DFT results

crystal, space group, observed, method, remark, result
CrGa2Te3, R3m, -, r²SCAN+D4, the magnetic order is undecided, largest atomic moment 3.68 μB; magnetisation 0.00 T; size of the spin polarisation at Fermi level 0.00 %; lead of parallel spins over the best other order -2 meV per magnetic atom
AcTiO3, Pm-3m, -, r2SCAN, the magnetic order is undecided, largest atomic moment 0.33 μB; magnetisation 0.00 T; size of the spin polarisation at Fermi level 0.00 %; lead of parallel spins over the best other order -5 meV per magnetic atom
BMo7O48PSi15, P1, -, r²SCAN+U, the magnetic order is undecided, largest atomic moment 1.08 μB; magnetisation 0.14 T; lead of parallel spins over the best other order -6.6 meV per magnetic atom
Co2Pt3, I4/mmm, -, r2SCAN, -, largest atomic moment 2.24 μB; magnetisation 0.89 T; size of the spin polarisation at Fermi level 53 %; lead of parallel spins over the best other order 14.9 meV per magnetic atom
CoGe2La, Cmcm, -, r2SCAN, -, largest atomic moment 1.05 μB; magnetisation 0.00 T; size of the spin polarisation at Fermi level 0.00 %; lead of parallel spins over the best other order -33 meV per magnetic atom
Mn15O16, I41/amd, -, r²SCAN+U, -, largest atomic moment 4.24 μB; magnetisation 0.10 T; lead of parallel spins over the best other order -59 meV per magnetic atom
MgMnW3N5, R3m, -, r2SCAN, the magnetic order is undecided, largest atomic moment 3.78 μB; magnetisation 0.00 T; size of the spin polarisation at Fermi level 0.00 %
B2Fe8Sb, P422, -, r2SCAN, -, largest atomic moment 2.60 μB; magnetisation 1.80 T; size of the spin polarisation at Fermi level 49 %; lead of parallel spins over the best other order 92 meV per magnetic atom
MoNi2O6, Pbcn, -, r²SCAN+U, -, largest atomic moment 1.78 μB; magnetisation 0.00 T; lead of parallel spins over the best other order -9 meV per magnetic atom
AlScSm, I4/mmm, -, r2SCAN, 4f moments left out; the magnetic order is undecided, largest atomic moment 0.07 μB; magnetisation 0.04 T; size of the spin polarisation at Fermi level 32 %
Er4Lu3Pd4, I4/mmm, -, r2SCAN, 4f moments left out, largest atomic moment 0.07 μB; magnetisation 0.00 T; size of the spin polarisation at Fermi level 0.00 %; lead of parallel spins over the best other order -29 meV per magnetic atom
Zn6Ni23FeO30, Cm, -, r²SCAN+U, -, largest atomic moment 3.44 μB; magnetisation 0.04 T; lead of parallel spins over the best other order -79 meV per magnetic atom
K2Nb5O8, P4mm, -, r2SCAN, the magnetic order is undecided, largest atomic moment 0.14 μB; magnetisation 0.05 T; size of the spin polarisation at Fermi level 19 %
Ca2Fe2O5, Pnma, "ordered moment 4.5 μB (for Fe, 4.2 K)", r²SCAN+U, -, largest atomic moment 3.89 μB; magnetisation 0.00 T; lead of parallel spins over the best other order -234 meV per magnetic atom
Cs3K2O18Ti8, Pm, -, r2SCAN, -, largest atomic moment 0.25 μB; magnetisation 0.00 T; size of the spin polarisation at Fermi level 2 %; lead of parallel spins over the best other order -4 meV per magnetic atom
CoNi3Pt2, P2/c, -, r2SCAN, -, largest atomic moment 2.09 μB; magnetisation 0.80 T; size of the spin polarisation at Fermi level 66 %; lead of parallel spins over the best other order 21 meV per magnetic atom